Computed values

Calculations on a neutral Al vacancy (site 2 of 3) in ScGaAl₆N₈ in C2/m, monoclinic (48-atom supercell, elemental reference states) with revPBE (remark: doubtful: it includes the strain energy of another functional's geometry) yield a formation energy of 7.15 eV.